{"formula": "AlNb2Sb3", "sg": "P-4m2", "xc": "r2SCAN+SOC", "N(E) within ~0.4 eV of E_F [states/eV per atom]": 0.248}
{"formula": "Nb2Mo2S7Se", "sg": "Pm", "xc": "rev-vdW-DF2", "N(E) within ~0.4 eV of E_F [states/eV per atom]": 0.531}
{"formula": "A15 Nb3Te", "case": "In substitutional on Nb, site fraction 1/24", "xc": "optB88-vdW", "N(E) within ~0.4 eV of E_F [states/eV per atom]": 0.623}
{"formula": "Hf4Se7Te", "sg": "P3m1", "case": "neutral vacancy on the Se sublattice (site 7 of 7), 36-atom supercell", "xc": "r2SCAN+D3(BJ)", "N(E) within ~0.4 eV of E_F [states/eV per atom]": 0.305}
{"formula": "Ca2MgCu4Ga3", "sg": "C222", "xc": "HSE06 hybrid DFT", "N(E) within ~0.4 eV of E_F [states/eV per atom]": 0.379}
{"formula": "tantalum mononitride", "sg": "P-62m", "xc": "r2SCAN meta-GGA", "N(E) within ~0.4 eV of E_F [states/eV per atom]": 0.101}
{"formula": "AlIn2Sc3", "sg": "P4/mmm", "case": "neutral Sc-on-In antisite, 24-atom supercell", "xc": "TM", "N(E) within ~0.4 eV of E_F [states/eV per atom]": 0.863}
{"formula": "ScPd9Ag2", "sg": "P4/mmm", "xc": "HSE12s", "N(E) within ~0.4 eV of E_F [states/eV per atom]": 0.561}
{"formula": "NbRu2NiAl2", "sg": "Amm2", "case": "Ga substituting for Al (next to 4 Al, 2 Nb, 4 Ni and 4 Ru), 25% Ga", "xc": "r2SCAN meta-GGA", "N(E) within ~0.4 eV of E_F [states/eV per atom]": 0.533}
{"formula": "AgTi2", "sg": "I4/mmm", "xc": "DFT (PBEsol)", "N(E) within ~0.4 eV of E_F [states/eV per atom]": 0.812}
{"formula": "Ga7LaZn5", "sg": "C2", "xc": "DFT (PBEsol)", "remark": "doubtful", "N(E) within ~0.4 eV of E_F [states/eV per atom]": 0.358}
{"formula": "GaZnZr4", "sg": "P4/mcc", "xc": "r2SCAN meta-GGA", "N(E) within ~0.4 eV of E_F [states/eV per atom]": 1.079}
{"formula": "Ag5Pd2", "sg": "C2/m", "xc": "HSE06 hybrid DFT", "N(E) within ~0.4 eV of E_F [states/eV per atom]": 0.220}
{"formula": "LaHf2Pd9", "sg": "P4/mmm", "case": "neutral Hf-on-Pd antisite (site 3 of 4), 24-atom cell", "xc": "HSE06 hybrid DFT", "N(E) within ~0.4 eV of E_F [states/eV per atom]": 0.344}
{"formula": "Al2Cu2IrNiTi2", "sg": "P-4m2", "xc": "HSE06 hybrid DFT", "N(E) within ~0.4 eV of E_F [states/eV per atom]": 0.433}
{"formula": "B2Co5Ti3", "sg": "P4/mbm", "xc": "DFT-LDA", "N(E) within ~0.4 eV of E_F [states/eV per atom]": 0.698}
{"formula": "PtTe2", "sg": "C2/m", "case": "Nb substituting for Pt, 1 in 12", "xc": "rVV10", "N(E) within ~0.4 eV of E_F [states/eV per atom]": 0.407}
{"formula": "B8 aluminium phosphide", "case": "Si substitutional on P, with 6.25% silicon", "xc": "optB86b-vdW", "N(E) within ~0.4 eV of E_F [states/eV per atom]": 0.228}
{"formula": "AlCuGe", "sg": "F-43m", "case": "neutral Al interstitial, 24-atom supercell", "xc": "HSE06 hybrid DFT", "N(E) within ~0.4 eV of E_F [states/eV per atom]": 0.241}
{"formula": "CoNi4V4", "sg": "I4/mmm", "xc": "r2SCAN meta-GGA", "N(E) within ~0.4 eV of E_F [states/eV per atom]": 1.206, "excess enthalpy over a mechanical mixture of I4/mmm V4Co5 and I4/mmm V4Ni5 [meV/atom]": 21.11}
{"formula": "BiSbSc2", "sg": "R-3m", "case": "neutral Bi-on-Sb antisite, 28-atom supercell", "xc": "WC", "N(E) within ~0.4 eV of E_F [states/eV per atom]": 0.224}
{"formula": "La4InTe3", "sg": "I4/mmm", "xc": "DFT-LDA", "N(E) within ~0.4 eV of E_F [states/eV per atom]": 0.555}
{"formula": "dihafnium sulfide", "sg": "P63/mmc", "xc": "r2SCAN+rVV10", "N(E) within ~0.4 eV of E_F [states/eV per atom]": 0.431}
{"formula": "La6YS8", "sg": "I4/mmm", "xc": "r2SCAN meta-GGA", "N(E) within ~0.4 eV of E_F [states/eV per atom]": 0.449}